- clean (101̄0)-oriented AlN surface, surface Al atom (bonded to 3 N, and to N of the adsorbate; level with the adsorbate-free surface's top heavy atom; one of 3 alike) beside the adsorbed product of the step Hf(NMe2)4 → Hf(NMe2)3* + NMe2*, adsorbate coverage of 1.08 per nm²: r2SCAN+rVV10 (remark: the product may have lower forms) shortest Al-N bond distance 1.85 Å, Al-N bond length (max) 1.90 Å, aluminum–nitrogen bond distance to the adsorbate 1.93 Å